DFT results

| Crystal | Symmetry | Method | Remark | Result |
|---|---|---|---|---|
| Cu2BeO3 | Pmmn | r²SCAN+U+rVV10 | - | largest local moment 0.62 μB; net magnetization 0.00 T; magnetic energy difference ΔE = E_other − EFM (lowest-energy other order) -9 meV per magnetic atom |
| GdMnFeO5 | Pbam | r2SCAN | - | largest local moment 6.86 μB; net magnetization 0.65 T; magnetic energy difference ΔE = E_other − EFM (lowest-energy other order) -53 meV per magnetic atom |
| cubic CoGe | - | r2SCAN | - | largest local moment 0.49 μB; net magnetization 0.00 T; magnitude of the spin polarization at the Fermi level 0.00 %; magnetic energy difference ΔE = E_other − EFM (lowest-energy other order) -35.2 meV per magnetic atom |
| CaNiF5 | C2/c | r²SCAN+U | - | largest local moment 0.90 μB; net magnetization 0.00 T; magnetic energy difference ΔE = E_other − EFM (lowest-energy other order) -37 meV per magnetic atom |
| cubic Mo1 N4 Sc3 | #221 | r2SCAN | - | largest local moment 1.20 μB; net magnetization 0.00 T; magnetic energy difference ΔE = E_other − EFM (lowest-energy other order) -236 meV per magnetic atom |
| LiTiMoO4 | P4122 | r²SCAN+U | - | largest local moment 1.68 μB; net magnetization 0.00 T; magnetic energy difference ΔE = E_other − EFM (lowest-energy other order) -129 meV per magnetic atom |
| O1-CoO2 | - | r²SCAN+U+rVV10 | the magnetic order is undecided | largest local moment 1.04 μB; net magnetization 0.00 T |
| tetragonal Cu6 Mn1 S8 Ta1 | #115 | r2SCAN | the magnetic order is undecided | largest local moment 2.27 μB; net magnetization 0.07 T; magnetic energy difference ΔE = E_other − EFM (lowest-energy other order) 3 meV per magnetic atom |
| hexagonal Sc1 Ti3 | #194 | r2SCAN | the magnetic order is undecided | largest local moment 0.31 μB; net magnetization 0.00 T; magnitude of the spin polarization at the Fermi level 2 %; magnetic energy difference ΔE = E_other − EFM (lowest-energy other order) -0.3 meV per magnetic atom |
| rhombohedral Fe1 In1 O6 Sn2 | #146 | r2SCAN | - | largest local moment 3.29 μB; net magnetization 0.35 T; magnitude of the spin polarization at the Fermi level 62 %; magnetic energy difference ΔE = E_other − EFM (lowest-energy other order) 7 meV per magnetic atom |
| cubic Cs1 Nb2 O6 | #227 | r2SCAN | - | largest local moment 0.18 μB; net magnetization 0.08 T; magnitude of the spin polarization at the Fermi level 100 %; magnetic energy difference ΔE = E_other − EFM (lowest-energy other order) 9 meV per magnetic atom |
| Ta4C3SCl | P3m1 | r2SCAN | the magnetic order is undecided | largest local moment 0.13 μB; net magnetization 0.02 T; magnitude of the spin polarization at the Fermi level 8 %; magnetic energy difference ΔE = E_other − EFM (lowest-energy other order) 0.6 meV per magnetic atom |
| Bi2FeInO6 | Pc | r²SCAN+U | - | largest local moment 3.97 μB; net magnetization 0.00 T; magnetic energy difference ΔE = E_other − EFM (lowest-energy other order) -15 meV per magnetic atom |
| cubic Nb1 Re1 Ti2 | #225 | r2SCAN | - | largest local moment 0.57 μB; net magnetization 0.00 T; magnitude of the spin polarization at the Fermi level 0.00 %; magnetic energy difference ΔE = E_other − EFM (lowest-energy other order) -5 meV per magnetic atom |